* O vacancy close to the Ge(110)/GeO₂ interface, depth 0.3 Å in a-GeO₂ from interface 1, site with 2 Ge bonds, Fermi level at the Ge valence-band maximum, referenced to O₂ molecules: r²SCAN (remark: one site in one model; not checked against measurements) E_f (q = 0) 2.49 eV
* HfZrO4 (Pc), C on O's site next to La on Hf's site, polar orthorhombic phase, Hf and Zr in alternate (001) planes, charge -1, on the O site with 2 Hf at 2.12 to 2.24 Å and 2 Zr at 2.15 to 2.26 Å, atom: Hf with 6 O at 2.02 to 2.26 Å and 1 C at 2.13 Å, 2.1 Å from the defect: PBEsol ΔSCF on r²SCAN geometries (remark: such values missed their lab check, which had only other elements; the frozen core may make Hf's shifts 10 to 20% too large) binding-energy shift of the Hf 4f photoemission peak from its position in the defect-free material -0.89 eV